Calculated properties

compound  space group  case  method  remark  surface energy [J/m²]
CsCu2PaSe4  No. 12  (001) surface  r²SCAN  may be polar  0.42
B16PtRu7  No. 44  (110) surface  r²SCAN  -  1.72
NbO10ScTi2Zn2  No. 57  (102) surface  r²SCAN  -  0.86
Pt2ReW  No. 25  (011) surface  r²SCAN  -  2.97
BaNb2O6  No. 162  (10-11) surface  r²SCAN  -  0.58
O2Zn  No. 205  (100) surface  r²SCAN  -  0.80
Cs2F6Si  No. 225  (110) surface  r2SCAN+rVV10  -  0.26
Al7As16Ga7PbZn  No. 5  (001) surface  r²SCAN  may be polar  0.76
Rh2O3(II)-type In2O3  -  (001) surface  r²SCAN  -  1.48
Ge3ScZr2  No. 63  (103) surface  r²SCAN  -  1.21
AlIPo  No. 14  (101) surface  r2SCAN+rVV10  -  0.22
ordered K0.5Na0.5LaVO4  No. 11  (001) surface  r²SCAN  -  0.21